Simulation summary

Ba2CuO2F2 (I4/mmm, no. 139) | optB88-vdW (remark: doubtful: it includes the strain energy of another functional's geometry) | formation energy from the elements -2.89 eV/atom
ZnHg3Se2STe (Pm) | GGA-PBEsol | V/N 27.5 A^3/atom
TiAgInSn (Pmmm) | r²SCAN | V/N 19.6 A^3/atom
Ga3AlN2Sb2 (R3m, no. 160) | GGA-PBEsol | elastic modulus C33 142.4 GPa | elastic modulus C44 8.16 GPa | Hill-averaged Poisson ratio 0.405 | speed of sound (longitudinal, polycrystalline) 3.602 km/s | polycrystalline transverse sound velocity 1.442 km/s | Debye temperature from elastic constants 183.7 K
ScZnRhO4 (Imma, no. 74) | GGA-PBEsol | harmonic mean of the directional hole effective masses 1.813 m0 | GH 55.58 GPa | polycrystalline Young's modulus (Hill) 150.9 GPa | Hill-averaged Poisson ratio 0.358 | speed of sound (longitudinal, polycrystalline) 6.526 km/s
AgInS2 (P-4m2) | r²SCAN (remark: without LO-TO splitting) | highest-frequency Γ mode without LO–TO splitting 292 cm-1
CoPdNi4 (Cmmm, no. 65), ε_biax = +2.25% in the (001) plane | PBEsol+DMFT | theoretical band gap 0.00 eV
LaRhTe (F-43m) | vdW-DF3-opt1 | lowest ω_opt(Γ) (< 0 if imaginary) 102.1 cm-1
ZnHgSe2 (Cmmm, no. 65) | Stillinger-Weber (force field) | bulk modulus B0 60 GPa
HfNi2Si2 (I4/mmm), at 5 GPa | r²SCAN | volume strain εV -2.475 %
SrGe2Br6 (C2/m, no. 12) | SOGGA (remark: doubtful: it includes the strain energy of another functional's geometry) | formation energy from the elements -1.19 eV/atom
V3Sn (P4/mmm, no. 123) | HSE | near-Fermi-level density of states (DOS, window half-width ≈ 0.2 eV) 0.524 states/eV per atom | average Fermi velocity 3.221 10⁵ m/s
TiFeMo (Imma, no. 74) | r²SCAN (remark: without LO-TO splitting) | highest-frequency Γ mode without LO–TO splitting 363 cm-1
Sn5GeSi3C3 (Cm), +2% biaxial strain in the (010) plane, other dimensions held | r²SCAN (remark: without LO-TO splitting) | highest-frequency Γ mode without LO–TO splitting 543 cm-1
In6P5As (C222) | HSE | theoretical min. direct gap 1.177 eV
MgLaNS (R3m, no. 160) | MGGAC | CBM effective mass 0.71 m0
In2Br4ICl (Cm, no. 8) | HSE06+D3 | V/N 33.3 A^3/atom
Ta2GeB (P63/mmc, no. 194) | PET-OMat-S (machine-learned potential) | lowest ω_opt(Γ) (< 0 if imaginary) 73.30 cm-1
Ta4N3 (I4/mmm, no. 139) | r²SCAN | ρ(300 K) 30.8 μΩ cm
NaCoO2 (P4/nmm, no. 129) | HISS (remark: not the ground state) | lowest ω_opt(Γ) (< 0 if imaginary) 97.45 cm-1
AsOF (P-1, no. 2), P = 8 GPa | r²SCAN+D3(BJ) (remark: doubtful) | a-axis lattice constant 3.890 Å | volume strain εV -21.46 %
CsTaTeO6 (P312, no. 149) | GGA-PBEsol | formation energy from the elements -1.96 eV/atom
Pb3CaTe4 (Cmmm, no. 65) | r²SCAN (remark: doubtful) | CBM effective mass 0.15 m0
GaBiIn2S6 (Cm, no. 8) | optB88-vdW | CBM effective mass 0.66 m0